Calculated properties

crystal, case, functional, remark, result
α-cristobalite SiO₂(101) surface with 4.9 single silanol groups per nm², "N atom (in C4H12N2Si; bonded to 2 C and Si; N-C 1.38 to 1.46 Å, N-Si 1.74 Å) of the adsorbed product of the step O-SiH(NMe2)2* + H → O-SiH(NMe2)(NMeCH2)* + H2 (earlier: SiH(NMe2)3 binds at O-H and loses NMe2 as HNMe2), θ = 0.61 nm⁻²", HSE06 ΔSCF on r2SCAN+rVV10 geometries, "its lab check passed, but had no case like this; the product may have lower forms", "core-level N 1s binding energy (from the vacuum level of the adsorbate-free surface, calibrated to one measured line) 404.81 eV"
"NH₂- and NH-covered beta-phase Si₃N₄(0001) (6.0 and 6.0 per nm², respectively)", "surface N atom (bonded to H and Si, and to Si of the adsorbate; donating an H bond to N; level with the adsorbate-free surface's top heavy atom) beside the adsorbed product of the step N-H* + SiMe2(NMe2)2 → N-SiMe2(NMe2)* + HNMe2, θ = 0.67 nm⁻²", r2SCAN ΔSCF on r2SCAN+rVV10 geometries, "its lab check passed, but had no case like this; the product may have lower forms", "core-level N 1s binding energy (from the vacuum level of the adsorbate-free surface, calibrated to one measured line) 401.14 eV; core-level N 1s binding-energy shift (relative to the substrate's own line) 0.72 eV; initial-state part of the N 1s shift (relative to the substrate's own line) 0.31 eV; final-state (screening) part of the N 1s shift (relative to the substrate's own line) 0.41 eV"